{"compound": "In3P2As", "space_group": "P3m1, no. 156", "system": "ε_biax = -1.5% in the (0001) plane, all other strains zero", "method": "HSE", "calculated lowest direct bandgap [eV]": 1.101}
{"compound": "ZrMoN2", "space_group": "P-6m2, no. 187", "system": "(10-10) in-plane biaxial strain of -2%", "method": "r²SCAN", "unit-cell edge length c [Å]": 5.585, "mass per unit volume [g/cc]": 8.326, "mean distance to the closest neighbouring atom [Å]": 2.169, "min. Mo–1NN distance [Å]": 2.129, "d_max from Mo to its first coordination shell [Å]": 2.161, "lattice strain Δd/d0 of the (10-10) planes [%]": 1.752}
{"compound": "Al2NP", "space_group": "P3m1", "system": "-1.2% uniaxial strain along [1-100]", "method": "PET-OMAD-S (machine-learned potential)", "remark": "without LO-TO splitting", "highest Γ-point phonon frequency [cm^-1]": 650}
{"compound": "PtGeSeTe", "space_group": "P4/mmm", "method": "GGA-PBEsol", "lowest q = 0 optical phonon frequency ν_opt (minus sign if imaginary) [cm^-1]": -76.62}